Simulation summary

bare W(110), reaction W(CO)6 → W(CO)5* + CO*, 1.13 nm² cell, gas at 10 Pa | transition-state theory on rev-vdW-DF2//r2SCAN+rVV10 (remark: this method missed its lab check on sticking probabilities; a lower path may exist; other bonds change too; the adsorbed molecule has a nearly broken bond) | log10 of the net rate per site in s⁻¹ at 150 °C, for this reaction in the absence of competing ones: 4.1 | log10 of the net rate per site in s⁻¹ at 250 °C, for this reaction in the absence of competing ones: 4.1 | log10 of the net rate per site in s⁻¹ at 350 °C, for this reaction in the absence of competing ones: 3.9 | log10 of the net rate per site in s⁻¹ at 450 °C, for this reaction in the absence of competing ones: 3.7
a-Si3N4 with an areal density of 4.3 per nm² for NH2 and 4.3 per nm² for NH, reaction N-H* + MoO2Cl2 → N-MoO2Cl* + HCl at a full inhibitor layer of pinacolborane (bound by HBpin + H* → BC6H12O2* + H2; 1.7 per nm²), less one molecule per cell,, 1.16 nm² supercell, gas pressure 10 Pa | transition-state theory on optB88-vdW//r2SCAN+rVV10 (remark: not checked against measurements; its edge-sharing tetrahedra may be unusually reactive; one patch of a glass that a learned potential made; the slab has a lower form; with estimated vibrations) | log10 of the net rate per site in s⁻¹ at 250 °C, for this reaction in the absence of competing ones: 1.1 | log10 of the net rate per site in s⁻¹ at 400 °C, for this reaction in the absence of competing ones: 2.0 | log10 of the net rate per site in s⁻¹ at 550 °C, for this reaction in the absence of competing ones: 1.6
clean cobalt (0001) surface, reaction MoO2Cl2 → MoOCl2* + O* at a full inhibitor layer of (dimethylamino)trimethylsilane (bound by SiMe3(NMe2) → SiC5H14N* + ½ H2; 2.0 per nm²), 1.47 nm² supercell, gas pressure 10 Pa | transition-state theory on optB88-vdW//r2SCAN+rVV10 (remark: not checked against measurements; its electronic state is in doubt; the product can fall back, so it assumes a further step that takes 1 s; with estimated vibrations) | log10 of the net rate per site in s⁻¹ at 250 °C, for this reaction in the absence of competing ones: -7.4 | log10 of the net rate per site in s⁻¹ at 400 °C, for this reaction in the absence of competing ones: -5.7 | log10 of the net rate per site in s⁻¹ at 550 °C, for this reaction in the absence of competing ones: -4.7
clean copper (111) surface, reaction [C8H17S]* + Hf(NMe2)4 → NMe2* + [C8H17S]Hf(NMe2)3 (Hf(NMe2)4 = tetrakis(dimethylamido)hafnium) at a full inhibitor layer of 1-octanethiol (bound by OctSH → C8H17S* + ½ H2; 6.1 per nm²), 1.48 nm² supercell, gas pressure 10 Pa | transition-state theory on rev-vdW-DF2//r2SCAN+rVV10 (remark: not checked against measurements; a surface atom is drawn up, over an unknown barrier; an inhibitor lifts off the surface, over an unknown barrier; from a constrained structure, not a true saddle; the final products' energy is unknown; with estimated vibrations) | log10 of the net rate per site in s⁻¹ at 150 °C, for this reaction in the absence of competing ones: -47.1 | log10 of the net rate per site in s⁻¹ at 250 °C, for this reaction in the absence of competing ones: -39.1 | log10 of the net rate per site in s⁻¹ at 350 °C, for this reaction in the absence of competing ones: -33.7
amorphous SiO2 surface with an OH density of 4.1 nm⁻², reaction O-H* + HfCl4 → O-HfCl3* + HCl at a full inhibitor layer of (3-aminopropyl)triethoxysilane (bound by APTES + H* → SiC7H18NO2* + C2H6O; 1.4 per nm²), 1.45 nm² supercell, gas pressure 10 Pa | transition-state theory on r2SCAN+rVV10 (remark: not checked against measurements; from a constrained structure, not a true saddle; one patch of a glass that a learned potential made; the products lie above the transition state; the slab has a lower form; with estimated vibrations) | log10 of the net rate per site in s⁻¹ at 150 °C, for this reaction in the absence of competing ones: 4.2 | log10 of the net rate per site in s⁻¹ at 250 °C, for this reaction in the absence of competing ones: 4.1 | log10 of the net rate per site in s⁻¹ at 350 °C, for this reaction in the absence of competing ones: 4.1
amorphous Al2O3 with 7.2 OH per nm², reaction [C3H4F3S]* + MoCl5 → Cl* + [C3H4F3S]MoCl4 at a full inhibitor layer of CF3C2H4SH (bound by CF3C2H4SH + OH* → C3H4SF3* + H2O; 2.7 per nm²), less one molecule per cell,, 1.11 nm² cell, gas at 10 Pa | transition-state theory on HSE06-D3(BJ)//r2SCAN+rVV10 (remark: not checked against measurements; from a constrained structure, not a true saddle; one patch of a glass that a learned potential made; the products lie above the transition state; the slab has a lower form; with estimated vibrations) | log10 of the net rate per site in s⁻¹ at 250 °C, for this reaction in the absence of competing ones: 4.1 | log10 of the net rate per site in s⁻¹ at 400 °C, for this reaction in the absence of competing ones: 4.1 | log10 of the net rate per site in s⁻¹ at 550 °C, for this reaction in the absence of competing ones: 4.0
clean ruthenium (0001) surface, reaction [C2H3O2]* + Ru(EtCp)(dmpd) → dmpd* + [C2H3O2]Ru(EtCp)* (Ru(EtCp)(dmpd) = (2,4-dimethylpentadienyl)(ethylcyclopentadienyl)ruthenium) at a full inhibitor layer of acetic acid (bound by AcOH → C2H3O2* + ½ H2; 7.6 per nm²), less one molecule per cell,, 1.57 nm² supercell, gas pressure 10 Pa | transition-state theory on optB88-vdW//r2SCAN+rVV10 (remark: not checked against measurements; from a constrained structure, not a true saddle; the final products' energy is unknown; with estimated vibrations) | log10 of the net rate per site in s⁻¹ at 150 °C, for this reaction in the absence of competing ones: -48.7 | log10 of the net rate per site in s⁻¹ at 250 °C, for this reaction in the absence of competing ones: -39.6 | log10 of the net rate per site in s⁻¹ at 350 °C, for this reaction in the absence of competing ones: -33.4
clean molybdenum (110) surface, reaction [C4H9S]* + Mo(PhEt)2 → [C4H9S]Mo(PhEt)* + PhEt (Mo(PhEt)2 = bis(ethylbenzene)molybdenum) at a full inhibitor layer of butanethiol (bound by BuSH → C4H9S* + ½ H2; 5.9 per nm²), 1.54 nm² supercell, gas pressure 10 Pa | transition-state theory on rev-vdW-DF2//r2SCAN+rVV10 (remark: not checked against measurements; a structure isn't fully relaxed; from a constrained structure, not a true saddle; its electronic state is in doubt; the final products' energy is unknown; with estimated vibrations) | log10 of the net rate per site in s⁻¹ at 150 °C, for this reaction in the absence of competing ones: -95.3 | log10 of the net rate per site in s⁻¹ at 250 °C, for this reaction in the absence of competing ones: -77.5 | log10 of the net rate per site in s⁻¹ at 350 °C, for this reaction in the absence of competing ones: -65.4
clean TiN (100) facet, reaction SiMe3(NMe2) → C5H14NSi* + H* (by C-H scission, on the surface's metal atoms; SiMe3(NMe2) = (dimethylamino)trimethylsilane), 1.16 nm² supercell, gas pressure 10 Pa | transition-state theory on r2SCAN+rVV10 (remark: this method missed its lab check on sticking probabilities; assumes that the H is carried off) | log10 of the net rate per site in s⁻¹ at 150 °C, for this reaction in the absence of competing ones: -6.0 | log10 of the net rate per site in s⁻¹ at 250 °C, for this reaction in the absence of competing ones: -5.5 | log10 of the net rate per site in s⁻¹ at 350 °C, for this reaction in the absence of competing ones: -5.0 | log10 of the net rate per site in s⁻¹ at 450 °C, for this reaction in the absence of competing ones: -4.7
Cu2O(100) model of the Cu native oxide, with 5.6 bridging OH sites per nm², reaction Mo(MeCp)(CO)2(NO) → Mo(MeCp)(CO)(NO)* + CO (Mo(MeCp)(CO)2(NO) = dicarbonyl(methylcyclopentadienyl)(nitrosyl)molybdenum), 1.43 nm² supercell, gas pressure 10 Pa | transition-state theory on HSE06-D3(BJ)//r2SCAN+rVV10 (remark: r2SCAN+rVV10 missed its lab check on sticking probabilities; with estimated vibrations) | log10 of the net rate per site in s⁻¹ at 150 °C, for this reaction in the absence of competing ones: -10.8 | log10 of the net rate per site in s⁻¹ at 250 °C, for this reaction in the absence of competing ones: -9.1 | log10 of the net rate per site in s⁻¹ at 350 °C, for this reaction in the absence of competing ones: -7.9 | log10 of the net rate per site in s⁻¹ at 450 °C, for this reaction in the absence of competing ones: -7.0
amorphous HfO2 with 6.7 OH per nm², reaction C5H13O3Si* + H2O → C5H14O3Si + OH* at a full inhibitor layer of trimethoxy(propyl)silane (bound by Si(nPr)(OMe)3 + H* → SiC5H13O2* + CH4O; 2.5 per nm²), 1.19 nm² cell, gas at 10 Pa | transition-state theory on optB88-vdW//r2SCAN+rVV10 (remark: r2SCAN+rVV10 missed its lab check on layers' densities and losses; one patch of a glass that a learned potential made; the loss may only thin the layer) | log10 of the net rate per site in s⁻¹ at 150 °C, for this reaction in the absence of competing ones: -2.6 | log10 of the net rate per site in s⁻¹ at 250 °C, for this reaction in the absence of competing ones: -1.5 | log10 of the net rate per site in s⁻¹ at 350 °C, for this reaction in the absence of competing ones: -1.2 | log10 of the net rate per site in s⁻¹ at 450 °C, for this reaction in the absence of competing ones: -1.0
H-passivated Si(100)-2×1 with each dimer atom bonded to one H, reaction pyridine → C5H5N* (in which the surface's Si-Si bond parts), 1.18 nm² supercell, gas pressure 10 Pa | transition-state theory on r2SCAN+rVV10 (remark: this method missed its lab check on sticking probabilities; the product can fall back, so it assumes a further step that takes 1 s) | log10 of the net rate per site in s⁻¹ at 150 °C, for this reaction in the absence of competing ones: -13.0 | log10 of the net rate per site in s⁻¹ at 250 °C, for this reaction in the absence of competing ones: -13.1 | log10 of the net rate per site in s⁻¹ at 350 °C, for this reaction in the absence of competing ones: -13.1 | log10 of the net rate per site in s⁻¹ at 450 °C, for this reaction in the absence of competing ones: -13.1
amorphous Ta2O5 surface with an OH density of 4.7 nm⁻², reaction [C4H9O3P]H* + HfCl4 → [C4H9O3P]HfCl3* + HCl at a full inhibitor layer of butylphosphonic acid (bound by BuPO3H2 + OH* → PC4H10O3* + H2O; 4.7 per nm²), 1.27 nm² supercell, gas pressure 10 Pa | transition-state theory on ωB97M-V//r2SCAN+rVV10 (remark: not checked against measurements; one patch of a glass that a learned potential made; the slab has a lower form; with estimated vibrations) | log10 of the net rate per site in s⁻¹ at 150 °C, for this reaction in the absence of competing ones: -2.5 | log10 of the net rate per site in s⁻¹ at 250 °C, for this reaction in the absence of competing ones: -2.3 | log10 of the net rate per site in s⁻¹ at 350 °C, for this reaction in the absence of competing ones: -2.1
amorphous InGaZnO4 surface with an OH density of 6.9 nm⁻², reaction [C4H9S]* + HfCl4 → Cl* + [C4H9S]HfCl3 at a full inhibitor layer of butanethiol (bound by BuSH + OH* → C4H9S* + H2O; 5.2 per nm²), less one molecule per cell,, 1.16 nm² supercell, gas pressure 10 Pa | transition-state theory on r2SCAN+rVV10 (remark: not checked against measurements; from a constrained structure, not a true saddle; in the adsorbed product the ligand only bridges to the surface; one patch of a glass that a learned potential made; the products lie above the transition state; the slab has a lower form; the top may be a constrained point on the way into the layer; with estimated vibrations) | log10 of the net rate per site in s⁻¹ at 150 °C, for this reaction in the absence of competing ones: -0.2 | log10 of the net rate per site in s⁻¹ at 250 °C, for this reaction in the absence of competing ones: 0.4 | log10 of the net rate per site in s⁻¹ at 350 °C, for this reaction in the absence of competing ones: 0.1
H-passivated Ge(100)-2×1 with each dimer atom bonded to one H, reaction Ge-H* + PCl3 → Ge-Cl* + PHCl2, 1.28 nm² supercell, gas pressure 10 Pa | transition-state theory on HSE06-D3(BJ)//r2SCAN+rVV10 (remark: r2SCAN+rVV10 missed its lab check on sticking probabilities) | log10 of the net rate per site in s⁻¹ at 150 °C, for this reaction in the absence of competing ones: -9.0 | log10 of the net rate per site in s⁻¹ at 250 °C, for this reaction in the absence of competing ones: -7.2 | log10 of the net rate per site in s⁻¹ at 350 °C, for this reaction in the absence of competing ones: -5.9 | log10 of the net rate per site in s⁻¹ at 450 °C, for this reaction in the absence of competing ones: -4.9